* tetragonal In2 Sn1 Te1 (211) surface [No. 122]: r2SCAN+rVV10 surface energy 0.51 J/m²
* orthorhombic Co2 Fe1 O4 [No. 74]: r2SCAN+U lowest optical vibration 157 cm⁻¹
* inverse trirutile Cr₂WO₆ [No. 136]: Boltzmann equation in r2SCAN share of the lattice thermal conductivity that is tunnelling between modes at 300 K by the Boltzmann equation in r2SCAN 2.00 %, mean width of the phonons, as a share of their frequency, at 300 K by the Boltzmann equation in r2SCAN 0.90 %
* delta-SrSiO₃: HSE06 computed least direct gap 6.19 eV
* orthorhombic Ca1 O3 [No. 41]: r2SCAN with independent particles and HSE06's gap, at long wavelengths long-wave birefringence by independent particles 0.058, long-wave refractive index by independent particles 1.69
* orthorhombic Au3 Ga2 Rb1 [No. 62]: r²SCAN bulk modulus 68 GPa
* tetragonal Fe1 Mn1 Sn4 [No. 97]: r2SCAN+rVV10 density 8.22 g/cm³, energy above competing phases 46 meV/atom, cohesive energy 3.65 eV/atom, states at Fermi level 0.46 per eV per atom
* monoclinic I5 La5 Ni1 [No. 12]: HSE06 volume 35.3 Å³ per atom